Simulation summary

v2-sregTM gives a (110) slab of tetragonal RhPt2Al3 (P4/mmm) (film 4.1 angstroms in thickness) a N(E) within ~0.2 eV of EF of 0.581 states/eV per atom.

DFT-HSE06 gives a (10-10) slab of hexagonal ScZr2Zn6 (P6/mmm) (film 12.8 angstroms in thickness) a N(E) within ~0.2 eV of EF of 0.724 states/eV per atom.